Calculated properties

Task: estimate the MACE-MPA-0 (machine-learned potential) result for MoFeAl (I4mm).
Answer: Hill-averaged shear modulus GH 78.35 GPa, isotropic Young's modulus in the Voigt–Reuss–Hill (VRH) scheme 209.2 GPa, elastic modulus C11 299.0 GPa, elastic modulus C12 159.9 GPa, elastic modulus C13 181.3 GPa and elastic modulus C33 261.8 GPa

Q: What does DFT-LDA give for GeBiSbTe4 (R3m)?
A: The Hill-averaged shear modulus GH is 27.31 GPa, the isotropic Young's modulus in the Voigt–Reuss–Hill (VRH) scheme is 67.36 GPa, the elastic modulus C11 is 86.74 GPa, the elastic modulus C12 is 21.82 GPa, the elastic modulus C13 is 28.40 GPa and the elastic modulus C33 is 54.64 GPa.